Simulation summary

methylated amorphous SiO2 (a model of SiOCH), with 2.8 Si-CH3 and 1.4 OH per nm², butyl(dimethylamino)dimethylsilane adsorbed, 1.45 nm² cell, gas at 10 Pa
functional: transition-state theory on HSE06-D3(BJ)//r²SCAN+rVV10
remark: not checked against measurements; one patch of a glass that a learned potential made; the slab may have a lower form
log10 of the equilibrium fractional coverage of the molecular (non-dissociated) precursor state at 250 °C, ignoring its reactions: -4.8